Calculated properties

Formula, Space group, Case, Functional, Surface energy [J/m2]
rock-salt MgS, Fm-3m, "(001) surface, 10.4 Å film", MACE-MPA-0 (machine-learned potential), 0.38
Hg2Zn2Se2TeS, R3m, "(11-20) surface, 10.7 Å film", PBE, 0.06